(100) tetragonal PbLa$_2$S$_4$ surface (space group I-42d) by r2SCAN+rVV10 → ionisation energy 5.03 eV